First-principles data

Within scalar-relativistic r2SCAN, an isolated neutral Zr–Hg atom pair (Φ = V/V$_C$, with V$_C$ the bare-nucleus Coulomb repulsion, lowest electronic state found) (remark: not checked against measurements; r2SCAN's free Zr atom has a configuration that isn't the lowest in CCSD(T)) is found to have a screening function φ(1.1 Å) of 0.00410, a screening function φ(1.2 Å) of 0.00292, a screening function φ(1.3 Å) of 0.00209, a screening function φ(1.4 Å) of 0.00152, a screening function φ(1.5 Å) of 0.00110 and a screening function φ(1.6 Å) of 0.000796.
Within scalar-relativistic r2SCAN, an isolated neutral S–Bi atom pair (Φ = V/V$_C$, with V$_C$ the bare-nucleus Coulomb repulsion, lowest electronic state found) (remark: not checked against measurements; lacks spin-orbit coupling, which matters here) is found to have a screening function φ(1.6 Å) of 0.000969, a screening function φ(1.8 Å) of 0.000203, a screening function φ(2 Å) of -0.000191 and a screening function φ(2.2 Å) of -0.000361.
Within scalar-relativistic r2SCAN, an isolated neutral Se–Cd atom pair (Φ = V/V$_C$, with V$_C$ the bare-nucleus Coulomb repulsion, lowest electronic state found) (remark: not checked against measurements) is found to have a screening function φ(0.7 Å) of 0.0235, a screening function φ(0.8 Å) of 0.0166, a screening function φ(0.9 Å) of 0.0114, a screening function φ(1 Å) of 0.00774, a screening function φ(1.1 Å) of 0.00528 and a screening function φ(1.2 Å) of 0.00363.
an isolated neutral As–Ba atom pair (Φ = V/V$_C$, with V$_C$ the bare-nucleus Coulomb repulsion, lowest electronic state found) was studied in scalar-relativistic r2SCAN (remark: not checked against measurements), where its screening function φ(1.3 Å) equals 0.00333, its screening function φ(1.4 Å) equals 0.00242, its screening function φ(1.5 Å) equals 0.00173, its screening function φ(1.6 Å) equals 0.00122, its screening function φ(1.8 Å) equals 0.000550 and its screening function φ(2 Å) equals 0.000163.
an isolated pair of neutral V and Re atoms (lowest electronic state found, the interaction energy over the bare nuclei's repulsion) was studied in scalar-relativistic r2SCAN (remark: not checked against measurements), where its screening function φ(0.3 Å) equals 0.116, its screening function φ(0.35 Å) equals 0.0902, its screening function φ(0.4 Å) equals 0.0702, its screening function φ(0.45 Å) equals 0.0551, its screening function φ(0.5 Å) equals 0.0439 and its screening function φ(0.6 Å) equals 0.0286.
Within scalar-relativistic r2SCAN, an isolated neutral He–Ar atom pair (Φ = V/V$_C$, with V$_C$ the bare-nucleus Coulomb repulsion, lowest electronic state found) (remark: this method missed its lab check on noble gases' repulsion below 80 eV) is found to have a screening function φ(1.2 Å) of 0.0249, a screening function φ(1.3 Å) of 0.0196, a screening function φ(1.4 Å) of 0.0151, a screening function φ(1.5 Å) of 0.0115, a screening function φ(1.6 Å) of 0.00861 and a screening function φ(1.8 Å) of 0.00470.
Within scalar-relativistic r2SCAN, an isolated pair of neutral Se and In atoms (lowest electronic state found, the interaction energy over the bare nuclei's repulsion) (remark: not checked against measurements) is found to have a screening function φ(1.4 Å) of 0.00177, a screening function φ(1.5 Å) of 0.00118, a screening function φ(1.6 Å) of 0.000741, a screening function φ(1.8 Å) of 0.000175, a screening function φ(2 Å) of -0.000123 and a screening function φ(2.2 Å) of -0.000262.
an isolated neutral Ne–Kr atom pair (Φ = V/V$_C$, with V$_C$ the bare-nucleus Coulomb repulsion, lowest electronic state found) was studied in scalar-relativistic r2SCAN (remark: this method missed its lab check on noble gases' repulsion below 80 eV), where its screening function φ(1 Å) equals 0.0125, its screening function φ(1.1 Å) equals 0.00943, its screening function φ(1.2 Å) equals 0.00736, its screening function φ(1.3 Å) equals 0.00585, its screening function φ(1.4 Å) equals 0.00463 and its screening function φ(1.5 Å) equals 0.00361.